First-principles data

Q: What does DFT-r2SCAN give for tetragonal Ba3BeN2O (P4/mmm, tetragonal)?
A: The hole mass (harmonic mean over directions) is 0.897 m_e.

Q: What does DFT-PBEsol give for tetragonal Cs2CdZrO4 (I-4, tetragonal) (remark: doubtful)?
A: The hole mass (harmonic mean over directions) is 3.091 m_e.

Q: What does DFT-r2SCAN give for orthorhombic Al4CSO3 (Cmc2_1, orthorhombic) (remark: doubtful)?
A: The hole mass (harmonic mean over directions) is 2.652 m_e.

Task: estimate the BLYP result for tetragonal ordered Ag2S0.5Se0.5 (P4mm, tetragonal) (remark: doubtful: it relaxed to a cell whose proportions differ from the given one's by over 8%).
Answer: hole mass (harmonic mean over directions) 0.648 m_e, elastic constant C11 32.11 GPa, elastic constant C12 8.61 GPa, elastic constant C13 0.23 GPa and elastic constant C33 0.72 GPa